Relaxed structures from a DFT study of SiH2Cl2 adsorbed on Ru/Si-terminated CsCl-type RuSi(110) precovered with 2.1 tmm per nm²

They can include metastable forms and reference structures, such as a clean host or a free molecule. Learned potentials proposed many of the starting structures, and made any amorphous part.

A slab (C8Cl2H14Ru32Si33), relaxed in rev-vdW-DF2 with the first 32 atoms held:
89
Lattice="10.1525 0 0 -3.3842 9.5719 0 0 0 25" pbc="T T F"
Ru 0.846 1.196 6
Si 3.384 1.196 6
Ru 5.922 1.196 6
Si 8.46 1.196 6
Si 0 3.59 6
Ru 2.538 3.59 6
Si 5.076 3.59 6
Ru 7.614 3.59 6
Ru -0.846 5.982 6
Si 1.692 5.982 6
Ru 4.23 5.982 6
Si 6.768 5.982 6
Si -1.692 8.375 6
Ru 0.846 8.375 6
Si 3.384 8.375 6
Ru 5.922 8.375 6
Si 0 0 8.072
Ru 2.538 0 8.072
Si 5.076 0 8.072
Ru 7.614 0 8.072
Ru -0.846 2.393 8.072
Si 1.692 2.393 8.072
Ru 4.23 2.393 8.072
Si 6.768 2.393 8.072
Si -1.692 4.786 8.072
Ru 0.846 4.786 8.072
Si 3.384 4.786 8.072
Ru 5.922 4.786 8.072
Ru -2.538 7.179 8.072
Si 0 7.179 8.072
Ru 2.538 7.179 8.072
Si 5.076 7.179 8.072
Ru 0.863 1.189 10.098
Ru 5.921 1.203 10.062
Ru 2.548 3.601 10.108
Ru 7.668 3.595 10.08
Ru -0.776 5.944 10.132
Ru 4.171 6.049 10.144
Si 6.767 5.971 10.144
Ru 0.826 8.362 10.105
Ru 5.887 8.409 10.096
Si 3.429 1.152 10.238
Si 8.432 1.239 10.239
Si -0.002 3.586 10.155
Si 5.131 3.556 10.192
Si 1.703 6.01 10.153
Si -1.703 8.354 10.187
Si 3.369 8.441 10.23
Si 1.668 2.415 12.097
Si 3.486 4.728 12.13
Ru 5.939 4.793 12.095
Ru 7.572 7.103 12.088
Si 6.792 9.493 12.135
Ru 4.167 2.343 12.223
Ru -0.75 2.442 12.223
Si 8.461 4.765 12.24
Si -0.063 7.252 12.154
Ru 2.458 0.004 12.254
Ru 7.684 0.088 12.25
Ru 0.962 4.837 12.269
Si 5.084 7.195 12.314
Ru 2.488 7.301 12.326
Si 6.586 2.455 12.798
Si 5.274 0.087 12.901
H 1.134 4.352 13.882
H 2.707 7.435 13.986
Si 1.796 5.943 14.204
C 8.163 0.316 14.435
C 3.53 2.216 14.367
C 2.258 0.031 14.527
C -0.596 2.416 14.519
C 3.452 0.776 14.557
C 8.315 1.761 14.567
H 2.583 2.737 14.556
C 4.753 0.084 14.744
H 1.325 0.547 14.74
C 7.089 2.597 14.656
H 5.693 9.33 14.679
H 0.299 1.845 14.757
H 4.341 2.696 14.924
H -0.57 3.453 14.857
H 7.306 3.641 14.915
H -1.095 8.571 14.878
H 3.924 9.477 14.982
H 1.244 8.651 15.151
H 5.409 0.657 15.408
H 6.347 2.198 15.356
Cl 3.295 5.272 15.515
Cl 0.315 6.436 15.62

A slab (C8Cl2H14Ru32Si33), relaxed in rev-vdW-DF2 with the first 32 atoms held:
89
Lattice="10.1525 0 0 -3.3842 9.5719 0 0 0 25" pbc="T T F"
Ru 0.846 1.196 6
Si 3.384 1.196 6
Ru 5.922 1.196 6
Si 8.46 1.196 6
Si 0 3.59 6
Ru 2.538 3.59 6
Si 5.076 3.59 6
Ru 7.614 3.59 6
Ru -0.846 5.982 6
Si 1.692 5.982 6
Ru 4.23 5.982 6
Si 6.768 5.982 6
Si -1.692 8.375 6
Ru 0.846 8.375 6
Si 3.384 8.375 6
Ru 5.922 8.375 6
Si 0 0 8.072
Ru 2.538 0 8.072
Si 5.076 0 8.072
Ru 7.614 0 8.072
Ru -0.846 2.393 8.072
Si 1.692 2.393 8.072
Ru 4.23 2.393 8.072
Si 6.768 2.393 8.072
Si -1.692 4.786 8.072
Ru 0.846 4.786 8.072
Si 3.384 4.786 8.072
Ru 5.922 4.786 8.072
Ru -2.538 7.179 8.072
Si 0 7.179 8.072
Ru 2.538 7.179 8.072
Si 5.076 7.179 8.072
Ru 0.891 1.177 10.092
Ru 5.897 1.23 10.072
Si 8.456 1.19 10.135
Si -0.026 3.552 10.144
Ru 2.487 3.618 10.147
Ru 7.581 3.626 10.092
Ru -0.801 5.942 10.148
Ru 4.202 5.979 10.106
Ru 0.849 8.348 10.103
Ru 5.964 8.36 10.075
Si 3.418 1.179 10.229
Si 5.086 3.595 10.206
Si 1.707 6.004 10.159
Si 6.743 6.008 10.229
Si -1.69 8.386 10.208
Si 3.397 8.398 10.184
Ru 7.642 0.035 12.085
Si 1.63 2.399 12.142
Ru 9.283 2.362 12.083
Si -1.665 4.728 12.141
Ru 2.56 0.039 12.222
Ru 4.211 2.41 12.198
Si 3.47 4.778 12.164
Ru 5.945 4.824 12.22
Ru -2.506 7.16 12.201
Si -0.035 7.262 12.165
Si 6.743 2.395 12.269
Ru 2.525 7.179 12.28
Si -3.371 9.548 12.269
Ru 0.861 4.794 12.404
Si 5.243 0.021 12.732
Si 5.035 7.33 12.718
H 0.556 4.38 13.979
H 2.623 7.294 13.993
Si 1.658 5.932 14.267
C 3.87 2.416 14.42
C 6.159 4.949 14.447
C -2.396 6.843 14.426
C 2.612 0.281 14.452
C 6.438 6.351 14.548
C 5.128 0.284 14.643
C 3.842 1.009 14.553
H 2.923 2.915 14.614
H -1.612 6.114 14.624
C 5.325 7.323 14.628
H 1.721 0.85 14.74
H 6.99 4.296 14.738
H 4.739 2.908 14.853
H 5.198 4.657 14.865
H -2.221 7.826 14.859
H -0.73 8.851 14.871
H 5.954 0.92 14.988
H 5.649 8.316 14.968
H 4.468 6.965 15.204
H 1.69 8.927 15.215
Cl 2.921 5.082 15.722
Cl 0.434 6.838 15.721

A slab (C8Cl2H14Ru32Si33), relaxed in rev-vdW-DF2 with the first 32 atoms held:
89
Lattice="10.1525 0 0 -3.3842 9.5719 0 0 0 25" pbc="T T F"
Ru 0.846 1.196 6
Si 3.384 1.196 6
Ru 5.922 1.196 6
Si 8.46 1.196 6
Si 0 3.59 6
Ru 2.538 3.59 6
Si 5.076 3.59 6
Ru 7.614 3.59 6
Ru -0.846 5.982 6
Si 1.692 5.982 6
Ru 4.23 5.982 6
Si 6.768 5.982 6
Si -1.692 8.375 6
Ru 0.846 8.375 6
Si 3.384 8.375 6
Ru 5.922 8.375 6
Si 0 0 8.072
Ru 2.538 0 8.072
Si 5.076 0 8.072
Ru 7.614 0 8.072
Ru -0.846 2.393 8.072
Si 1.692 2.393 8.072
Ru 4.23 2.393 8.072
Si 6.768 2.393 8.072
Si -1.692 4.786 8.072
Ru 0.846 4.786 8.072
Si 3.384 4.786 8.072
Ru 5.922 4.786 8.072
Ru -2.538 7.179 8.072
Si 0 7.179 8.072
Ru 2.538 7.179 8.072
Si 5.076 7.179 8.072
Ru 5.891 1.214 10.017
Ru 7.635 3.617 10.043
Ru 0.893 1.175 10.114
Si 8.431 1.231 10.144
Si -0.01 3.565 10.126
Ru 4.171 6.027 10.134
Ru 0.846 8.344 10.114
Ru 5.953 8.364 10.128
Si 3.432 1.171 10.242
Ru 2.528 3.598 10.151
Si 5.12 3.561 10.175
Ru -0.809 5.949 10.176
Si 1.696 5.995 10.159
Si 6.764 5.969 10.168
Si -1.68 8.385 10.241
Si 3.358 8.436 10.164
Ru 7.54 0.087 12.066
Ru -0.835 2.446 12.074
Ru 5.941 4.758 12.087
Si -0.007 7.228 12.143
Si 1.735 2.374 12.198
Ru 4.281 2.391 12.215
Si 3.451 4.714 12.161
Si 8.435 4.778 12.244
Ru 7.601 7.145 12.223
Si 5.073 7.157 12.156
Si 10.052 0.054 12.29
Ru 2.541 7.218 12.336
Ru -0.839 9.564 12.266
Ru 0.922 4.761 12.388
Si 6.847 2.44 12.688
Si 1.709 9.558 12.896
H 0.722 4.356 13.991
H 2.803 7.41 13.972
Si 1.77 5.954 14.229
C 9.737 0 14.267
C -2.608 8.711 14.421
C -1.327 9.394 14.425
C 4.39 2.541 14.508
C 7.405 7.296 14.473
H 5.406 9.093 14.552
H -0.303 0.99 14.726
C 6.846 2.349 14.7
H 4.527 3.603 14.688
C 5.416 0.296 14.844
H 1.99 0.832 14.844
C 5.528 1.745 14.8
H 3.422 2.16 14.838
H 6.428 6.913 14.78
H -1.899 6.729 14.856
H -0.533 8.805 14.88
H 6.893 3.396 15.027
H 7.668 1.751 15.105
H 2.937 9.352 15.183
H 1.151 9.511 15.391
Cl 3.181 5.284 15.641
Cl 0.436 6.725 15.666

A slab (C8Cl2H14Ru32Si33), relaxed in rev-vdW-DF2 with the first 32 atoms held:
89
Lattice="10.1525 0 0 -3.3842 9.5719 0 0 0 25" pbc="T T F"
Ru 0.846 1.196 6
Si 3.384 1.196 6
Ru 5.922 1.196 6
Si 8.46 1.196 6
Si 0 3.59 6
Ru 2.538 3.59 6
Si 5.076 3.59 6
Ru 7.614 3.59 6
Ru -0.846 5.982 6
Si 1.692 5.982 6
Ru 4.23 5.982 6
Si 6.768 5.982 6
Si -1.692 8.375 6
Ru 0.846 8.375 6
Si 3.384 8.375 6
Ru 5.922 8.375 6
Si 0 0 8.072
Ru 2.538 0 8.072
Si 5.076 0 8.072
Ru 7.614 0 8.072
Ru -0.846 2.393 8.072
Si 1.692 2.393 8.072
Ru 4.23 2.393 8.072
Si 6.768 2.393 8.072
Si -1.692 4.786 8.072
Ru 0.846 4.786 8.072
Si 3.384 4.786 8.072
Ru 5.922 4.786 8.072
Ru -2.538 7.179 8.072
Si 0 7.179 8.072
Ru 2.538 7.179 8.072
Si 5.076 7.179 8.072
Ru 0.862 1.209 10.071
Ru 5.888 1.218 10.053
Si -0.022 3.558 10.127
Ru 7.622 3.61 10.07
Si 1.703 5.998 10.148
Ru 4.181 5.988 10.095
Ru 0.867 8.33 10.094
Ru 5.954 8.349 10.056
Si 3.402 1.176 10.19
Si 8.454 1.189 10.168
Ru 2.492 3.611 10.154
Si 5.112 3.594 10.185
Ru -0.809 5.946 10.154
Si 6.744 5.992 10.191
Si -1.699 8.41 10.184
Si 3.4 8.399 10.178
Ru 2.565 0.021 12.126
Ru 7.613 0.002 12.093
Ru -0.832 2.414 12.095
Si 3.447 4.764 12.149
Ru 5.933 4.818 12.127
Si -0.041 7.232 12.148
Si 1.701 2.38 12.205
Ru 4.233 2.421 12.183
Si 8.444 4.789 12.204
Ru -2.511 7.188 12.183
Ru 2.521 7.158 12.257
Ru 0.839 4.771 12.389
Si 0.004 0.049 12.562
Si 6.813 2.411 12.572
Si 5.044 7.19 12.666
Si 1.712 9.545 12.675
H 0.515 4.318 13.943
H 2.608 7.275 13.969
Si 1.649 5.92 14.242
C 4.275 2.497 14.458
C -2.462 7.247 14.457
C 5.273 0.231 14.646
C 6.744 2.262 14.585
C 5.223 7.458 14.637
C 6.548 8.056 14.647
C 6.666 9.507 14.575
C 5.409 1.679 14.654
H 4.419 3.55 14.679
H -1.513 7.723 14.683
H 3.312 2.1 14.792
H 7.622 6.207 14.789
H 0.858 0.328 14.935
H 9.205 0.489 14.997
H 7.542 1.64 15.001
H 6.804 3.296 14.952
H 4.432 8.096 15.045
H 5.186 6.454 15.08
H 2.743 9.261 15.065
H 0.946 9.446 15.081
Cl 2.929 5.07 15.679
Cl 0.419 6.842 15.679

A slab (C8Cl2H14Ru32Si33), relaxed in rev-vdW-DF2 with the first 32 atoms held:
89
Lattice="10.1525 0 0 -3.3842 9.5719 0 0 0 25" pbc="T T F"
Ru 0.846 1.196 6
Si 3.384 1.196 6
Ru 5.922 1.196 6
Si 8.46 1.196 6
Si 0 3.59 6
Ru 2.538 3.59 6
Si 5.076 3.59 6
Ru 7.614 3.59 6
Ru -0.846 5.982 6
Si 1.692 5.982 6
Ru 4.23 5.982 6
Si 6.768 5.982 6
Si -1.692 8.375 6
Ru 0.846 8.375 6
Si 3.384 8.375 6
Ru 5.922 8.375 6
Si 0 0 8.072
Ru 2.538 0 8.072
Si 5.076 0 8.072
Ru 7.614 0 8.072
Ru -0.846 2.393 8.072
Si 1.692 2.393 8.072
Ru 4.23 2.393 8.072
Si 6.768 2.393 8.072
Si -1.692 4.786 8.072
Ru 0.846 4.786 8.072
Si 3.384 4.786 8.072
Ru 5.922 4.786 8.072
Ru -2.538 7.179 8.072
Si 0 7.179 8.072
Ru 2.538 7.179 8.072
Si 5.076 7.179 8.072
Ru 0.83 1.234 10.079
Ru 5.924 1.189 10.12
Ru 2.57 3.566 10.11
Ru 7.622 3.589 10.118
Ru -0.847 5.987 10.073
Ru 4.264 5.96 10.114
Ru 0.842 8.375 10.073
Ru 5.88 8.38 10.081
Si 3.368 1.182 10.175
Si 0.016 3.6 10.169
Si 5.065 3.599 10.247
Si 1.705 5.972 10.155
Si 6.779 6.004 10.175
Si -1.718 8.395 10.167
Si 3.379 8.359 10.173
Si 8.492 1.173 10.258
Si 6.768 2.392 12.11
Ru 0.826 4.805 12.096
Ru -2.523 7.196 12.105
Ru 2.51 7.189 12.096
Ru -0.853 9.556 12.107
Ru -0.837 2.396 12.232
Si 1.678 2.364 12.198
Ru 4.236 2.373 12.226
Si -1.694 4.792 12.239
Ru 5.953 4.788 12.226
Si -0.001 7.185 12.225
Si 5.101 7.202 12.194
Si 1.682 9.57 12.246
Ru 4.223 9.559 12.235
Si 3.298 4.844 12.487
Si -3.283 9.505 12.719
C 7.63 0.216 14.489
C 9.083 2.269 14.466
C 4.346 2.581 14.467
C 4.514 4.008 14.523
C 5.809 4.627 14.47
C 3.313 4.862 14.48
C 8.916 0.845 14.613
C 10.117 0.007 14.689
H 8.204 2.863 14.732
H 6.779 0.848 14.756
H 5.207 2.002 14.813
H 6.638 4 14.81
H 3.398 2.205 14.863
H -0.144 2.671 14.887
H 2.409 4.398 14.889
H 5.865 5.647 14.861
H 3.459 5.877 14.868
H 4.172 8.781 14.911
H 0.846 0.499 15.116
H 6.576 8.575 15.101
Cl -0.739 5.748 15.769
H 8.347 3.582 17.368
Si -0.684 4.548 17.437
Cl 1.086 3.491 17.48
H -0.731 5.405 18.645

A slab (C8Cl2H14Ru32Si33), relaxed in rev-vdW-DF2 with the first 32 atoms held:
89
Lattice="10.1525 0 0 -3.3842 9.5719 0 0 0 25" pbc="T T F"
Ru 0.846 1.196 6
Si 3.384 1.196 6
Ru 5.922 1.196 6
Si 8.46 1.196 6
Si 0 3.59 6
Ru 2.538 3.59 6
Si 5.076 3.59 6
Ru 7.614 3.59 6
Ru -0.846 5.982 6
Si 1.692 5.982 6
Ru 4.23 5.982 6
Si 6.768 5.982 6
Si -1.692 8.375 6
Ru 0.846 8.375 6
Si 3.384 8.375 6
Ru 5.922 8.375 6
Si 0 0 8.072
Ru 2.538 0 8.072
Si 5.076 0 8.072
Ru 7.614 0 8.072
Ru -0.846 2.393 8.072
Si 1.692 2.393 8.072
Ru 4.23 2.393 8.072
Si 6.768 2.393 8.072
Si -1.692 4.786 8.072
Ru 0.846 4.786 8.072
Si 3.384 4.786 8.072
Ru 5.922 4.786 8.072
Ru -2.538 7.179 8.072
Si 0 7.179 8.072
Ru 2.538 7.179 8.072
Si 5.076 7.179 8.072
Ru 0.813 1.219 10.114
Ru 5.923 1.192 10.073
Ru 2.507 3.614 10.111
Ru 7.605 3.591 10.12
Ru 4.248 5.946 10.082
Ru -0.848 5.991 10.119
Ru 0.851 8.376 10.073
Ru 5.964 8.372 10.08
Si 3.371 1.206 10.155
Si 8.451 1.176 10.175
Si 0.012 3.582 10.246
Si 5.062 3.58 10.172
Si 1.709 5.999 10.174
Si -1.686 8.393 10.172
Si 3.409 8.357 10.167
Si 6.737 6.005 10.26
Ru 4.248 2.374 12.096
Si -1.693 4.787 12.109
Ru 2.544 7.194 12.107
Ru -0.816 9.562 12.097
Ru 4.216 9.556 12.106
Si 5.081 0.002 12.232
Si 6.765 2.381 12.245
Ru 9.276 2.39 12.225
Ru 0.838 4.809 12.226
Si 3.396 4.812 12.199
Ru 5.913 4.78 12.237
Ru -2.532 7.191 12.235
Si 0.006 7.179 12.245
Si 6.746 9.548 12.196
Si 1.776 2.333 12.487
Si 4.976 7.245 12.712
C 1.752 2.319 14.479
C -0.743 2.543 14.471
C 0.548 3.167 14.519
C 0.714 4.594 14.459
C 6.125 4.891 14.486
C 7.58 6.943 14.483
C 6.293 6.313 14.613
C 5.097 7.16 14.681
H 8.579 3.166 14.813
H 7.002 4.298 14.76
H -0.146 5.173 14.808
H -1.721 6.312 14.757
H 1.607 1.306 14.871
H 9.363 1.522 14.861
H 2.654 2.79 14.887
H 5.198 4.489 14.906
H 1.66 4.968 14.862
H -2.5 7.946 14.913
H 4.208 6.678 15.103
H 5.263 8.16 15.098
Cl 1.262 7.78 16.028
H 4.318 1.077 16.109
Si 0.694 9.495 17.009
Cl -1.32 9.406 17.436
H 4.821 0.009 18.288

A slab (C8H12Ru32Si32), relaxed in rev-vdW-DF2 with the first 32 atoms held:
84
Lattice="10.1525 0 0 -3.3842 9.5719 0 0 0 25" pbc="T T F"
Ru 0.846 1.196 6
Si 3.384 1.196 6
Ru 5.922 1.196 6
Si 8.46 1.196 6
Si 0 3.59 6
Ru 2.538 3.59 6
Si 5.076 3.59 6
Ru 7.614 3.59 6
Ru -0.846 5.982 6
Si 1.692 5.982 6
Ru 4.23 5.982 6
Si 6.768 5.982 6
Si -1.692 8.375 6
Ru 0.846 8.375 6
Si 3.384 8.375 6
Ru 5.922 8.375 6
Si 0 0 8.072
Ru 2.538 0 8.072
Si 5.076 0 8.072
Ru 7.614 0 8.072
Ru -0.846 2.393 8.072
Si 1.692 2.393 8.072
Ru 4.23 2.393 8.072
Si 6.768 2.393 8.072
Si -1.692 4.786 8.072
Ru 0.846 4.786 8.072
Si 3.384 4.786 8.072
Ru 5.922 4.786 8.072
Ru -2.538 7.179 8.072
Si 0 7.179 8.072
Ru 2.538 7.179 8.072
Si 5.076 7.179 8.072
Ru 0.847 1.197 10.105
Ru 5.923 1.196 10.067
Ru 2.572 3.568 10.091
Ru 7.665 3.58 10.091
Ru -0.846 5.982 10.075
Ru 4.231 5.983 10.072
Ru 0.795 8.386 10.092
Ru 5.89 8.397 10.09
Si 3.417 1.17 10.239
Si 8.428 1.223 10.239
Si 0.011 3.619 10.187
Si 5.103 3.566 10.205
Si 1.7 6.006 10.154
Si 6.761 5.958 10.154
Si -1.702 8.345 10.187
Si 3.359 8.398 10.205
Si 1.662 2.462 12.121
Ru 5.915 4.778 12.112
Ru 0.887 4.861 12.098
Ru 7.573 7.103 12.097
Ru 2.547 7.185 12.111
Si -3.351 9.502 12.12
Ru 7.684 0.053 12.237
Ru 4.164 2.338 12.238
Ru -0.775 2.413 12.239
Si 8.461 4.754 12.21
Si -0.001 7.21 12.208
Ru -0.918 9.552 12.241
Si 3.396 4.791 12.285
Si 5.064 7.172 12.285
Si 1.872 9.559 12.749
Si 6.598 2.412 12.755
C 8.226 0.32 14.391
C 3.624 2.064 14.391
C 3.487 0.609 14.514
C 8.367 1.774 14.516
C -0.55 2.445 14.519
C -1.131 9.506 14.521
H 2.704 2.609 14.641
C 7.105 2.555 14.614
H 5.76 9.343 14.638
C 1.369 9.405 14.609
H 1.353 0.493 14.769
H 0.349 1.88 14.759
H -0.528 3.486 14.846
H -1.147 8.463 14.844
H 7.266 3.602 14.902
H 1.215 8.356 14.894
H 4.467 2.472 14.96
H 3.998 9.485 14.959
H 5.466 0.302 15.3
H 6.39 2.089 15.304
